r2SCAN gives a single antimony impurity atom in MnP-type palladium monosilicide [Pnma] (remark: it replaces Si; with a chemical potential of 0.0 eV for the replaced atom) an E_sol relative to the pure solute element of 1.06 eV.
r2SCAN predicts that a single aluminum impurity atom in hexagonal molybdenum phosphide (remark: it replaces P; with a chemical potential of -1.42 eV for the replaced atom) has an E_sol relative to the pure solute element of 0.37 eV.
r2SCAN gives a single hafnium impurity atom in W7Ti [P4/mmm] (remark: it replaces Ti; with a chemical potential of -0.36 eV for the replaced atom) an E_sol relative to the pure solute element of 0.26 eV.
r2SCAN predicts that a single ruthenium impurity atom in L12 AlCu3 (remark: it replaces Cu; with a chemical potential of -0.06 eV for the replaced atom) has an E_sol relative to the pure solute element of 0.13 eV.
r2SCAN gives a single nickel impurity atom in gold [Fm-3m] (remark: it replaces Au) an E_sol relative to the pure solute element of 0.47 eV, a dissolution energy at saturation of 0.47 eV, a solute misfit volume of -6.4 Å³ per solute atom and an impurity magnetic moment of 0.3 Bohr magnetons.
r2SCAN gives a dilute Cu solute in SrPdIn4 [Cmcm] (remark: it replaces Pd; with a chemical potential of -1.14 eV for the replaced atom) an E_sol relative to the pure solute element of 0.04 eV.
r2SCAN gives a single strontium impurity atom in InCo2Zr2 [P4/mbm] (remark: it replaces Zr; with a chemical potential of -0.52 eV for the replaced atom) an E_sol relative to the pure solute element of 2.20 eV.
r2SCAN gives a single cobalt impurity atom in beta-tungsten (remark: it replaces W) an E_sol relative to the pure solute element of 0.71 eV, a solute misfit volume of -5.4 Å³ per solute atom and an impurity magnetic moment of 1.6 Bohr magnetons.
r2SCAN gives a single manganese impurity atom in Ru7Mo [P-6m2] (remark: it replaces Ru; with a chemical potential of -0.02 eV for the replaced atom) an E_sol relative to the pure solute element of 0.14 eV.
r2SCAN gives a single tungsten impurity atom in AgHf2 [I4/mmm] (remark: it replaces Ag; with a chemical potential of -0.32 eV for the replaced atom) an E_sol relative to the pure solute element of 0.95 eV.
r2SCAN predicts that a dilute Si solute in rock-salt YAs [Fm-3m] (remark: it replaces As; with a chemical potential of -3.63 eV for the replaced atom) has an E_sol relative to the pure solute element of -0.95 eV.
r2SCAN predicts that a single arsenic impurity atom in TiDyGe [P4/nmm] (remark: it replaces Ge; with a chemical potential of -2.39 eV for the replaced atom) has an E_sol relative to the pure solute element of -3.46 eV.
r²SCAN+rVV10 gives a single copper impurity atom in gray antimony (Sb) (remark: it replaces Sb) an E_sol relative to the pure solute element of 1.14 eV, a dissolution energy at saturation of 1.14 eV and a solute misfit volume of -17.4 Å³ per solute atom.
r2SCAN gives a single vanadium impurity atom in C40 niobium disilicide [P6222] (remark: it replaces Nb; with a chemical potential of -1.61 eV for the replaced atom) an E_sol relative to the pure solute element of -1.10 eV.
r2SCAN predicts that a single ruthenium impurity atom in Ga2Co3Ge [Cmmm] (remark: it replaces Co; with a chemical potential of -0.14 eV for the replaced atom) has an E_sol relative to the pure solute element of -0.36 eV.
r2SCAN predicts that a single aluminum impurity atom in Ru7W [P-6m2] (remark: it replaces Ru; with a chemical potential of -0.01 eV for the replaced atom) has an E_sol relative to the pure solute element of -0.63 eV.